Simulation summary

InAl4BN6 (Cm); MACE-MPA-0 (machine-learned potential); volume: 10.6 Å³ per atom